We ran r2SCAN meta-GGA on YHfP2 (R-3m) and found that its calculated E_g is 0.00 eV.